| compound | space group | system | functional | work of adhesion to Al(001) by r2SCAN+rVV10 [J/m²] |
|---|---|---|---|---|
| Y4In2O | I4/mmm | partner: Al(001), face: (0 0 1) | r²SCAN+rVV10 | 1.87 |